First-principles data

* largely disordered Cu$_3$Sc/a-Al$_2$O$_3$ interface: r2SCAN (remark: a learned potential made the glass; this method failed its lab check) effective work function 3.332 eV
* crystalline Ir3Rh on amorphous HfO2 with 4.5 O/nm² between them: r2SCAN (remark: a learned potential made the glass; this method failed its lab check) effective work function 5.539 eV
* crystalline W$_3$MoC$_4$/a-HfO$_2$ interface, with 2 interfacial O atoms per nm²: r2SCAN (remark: a learned potential made the glass; this method failed its lab check) effective work function 4.728 eV
* crystalline CuTc/a-ZrO$_2$ interface, with 2 interfacial O atoms per nm²: r2SCAN (remark: a learned potential made the glass; this method failed its lab check) effective work function 4.418 eV
* largely disordered Zr$_3$Au/a-HfO$_2$ interface, with 7 interfacial O atoms per nm²: r2SCAN (remark: a learned potential made the glass; this method failed its lab check) effective work function 3.573 eV
* Ir$_3$Mo/a-SiO$_2$ interface: r2SCAN (remark: a learned potential made the glass) effective work function 4.708 eV, work function of the parted electrode 4.809 eV, unrelaxed work of separation 0.969 J/m²
* Sc$_3$Pt/a-HfO$_2$ interface: r2SCAN (remark: a learned potential made the glass; this method failed a lab check: effective work function on HfO₂) effective work function 3.327 eV
* crystalline Ir$_3$W/a-HfO$_2$ interface: r2SCAN (remark: a learned potential made the glass; this method failed its lab check) effective work function 4.678 eV
* In$_3$Tc/a-HfO$_2$ interface: r2SCAN (remark: a learned potential made the glass; this method failed a lab check: effective work function on HfO₂) effective work function 3.874 eV
* BiTi on amorphous ZrO2: r2SCAN (remark: a learned potential made the glass; this method failed a lab check: effective work function on HfO₂) effective work function 3.911 eV
* crystalline Ir3Ru on amorphous Al2O3 with 7 O/nm² between them: r2SCAN (remark: a learned potential made the glass; this method failed its lab check) effective work function 6.512 eV
* In$_3$Au/a-ZrO$_2$ interface: r2SCAN (remark: a learned potential made the glass; this method failed a lab check: effective work function on HfO₂) effective work function 3.983 eV
* largely disordered TlV/a-Al$_2$O$_3$ interface, with 2 interfacial O atoms per nm²: r2SCAN (remark: a learned potential made the glass; this method failed its lab check) effective work function 4.127 eV
* largely disordered RhTi/a-HfO$_2$ interface, with 4.5 interfacial O atoms per nm²: r2SCAN (remark: a learned potential made the glass; this method failed its lab check) effective work function 4.038 eV
* Pb3Mo on amorphous ZrO2: r2SCAN (remark: a learned potential made the glass; this method failed a lab check: effective work function on HfO₂) effective work function 4.163 eV
* W$_3$Hf/a-SiO$_2$ interface: r2SCAN (remark: a learned potential made the glass) effective work function 3.937 eV, work function of the parted electrode 3.758 eV, unrelaxed work of separation 2.555 J/m²
* largely disordered LaPt/a-HfO$_2$ interface, with 7 interfacial O atoms per nm²: r2SCAN (remark: a learned potential made the glass; this method failed its lab check) effective work function 3.899 eV
* ReY/a-ZrO$_2$ interface: r2SCAN (remark: a learned potential made the glass; this method failed a lab check: effective work function on HfO₂) effective work function 3.526 eV
* crystalline Ta$_3$WN$_4$/a-ZrO$_2$ interface, with 2 interfacial O atoms per nm²: r2SCAN (remark: a learned potential made the glass; this method failed its lab check) effective work function 4.653 eV
* crystalline Ni$_3$Al/a-HfSiO$_4$ interface: r2SCAN (remark: a learned potential made the glass; this method failed its lab check) effective work function 4.778 eV
* crystalline Nb$_3$ZrN$_4$/a-ZrO$_2$ interface, with 4.5 interfacial O atoms per nm²: r2SCAN (remark: a learned potential made the glass; this method failed its lab check) effective work function 4.444 eV
* Co$_3$Ru/a-SiO$_2$ interface: r2SCAN (remark: a learned potential made the glass) effective work function 4.251 eV, work function of the parted electrode 4.451 eV, unrelaxed work of separation 0.833 J/m²
* crystalline Hf3MoC4 on amorphous Al2O3 with 2 O/nm² between them: r2SCAN (remark: a learned potential made the glass; this method failed its lab check) effective work function 5.277 eV
* crystalline Mo$_3$Ti/a-ZrO$_2$ interface, with 7 interfacial O atoms per nm²: r2SCAN (remark: a learned potential made the glass; this method failed its lab check) effective work function 4.157 eV
* crystalline Zr3ScC4 on amorphous Al2O3 with 7 O/nm² between them: r2SCAN (remark: a learned potential made the glass; this method failed its lab check) effective work function 4.484 eV
* RuTa/a-ZrO$_2$ interface: r2SCAN (remark: a learned potential made the glass; this method failed a lab check: effective work function on HfO₂) effective work function 4.119 eV
* BiOs/a-HfO$_2$ interface: r2SCAN (remark: a learned potential made the glass; this method failed a lab check: effective work function on HfO₂) effective work function 4.292 eV
* crystalline Ti3ZrN4 on amorphous HfO2 with 4.5 O/nm² between them: r2SCAN (remark: a learned potential made the glass; this method failed its lab check) effective work function 4.738 eV
* largely disordered AlMg/a-HfSiO$_4$ interface, with 7 interfacial O atoms per nm²: r2SCAN (remark: a learned potential made the glass; this method failed its lab check) effective work function 3.577 eV
* crystalline Zr$_3$AlC$_4$/a-HfO$_2$ interface, with 4.5 interfacial O atoms per nm²: r2SCAN (remark: a learned potential made the glass; this method failed its lab check) effective work function 3.486 eV
* crystalline Ta3ZrN4 on amorphous ZrO2 with 7 O/nm² between them: r2SCAN (remark: a learned potential made the glass; this method failed its lab check) effective work function 4.380 eV
* Os$_3$Lu/a-HfO$_2$ interface: r2SCAN (remark: a learned potential made the glass; this method failed a lab check: effective work function on HfO₂) effective work function 3.766 eV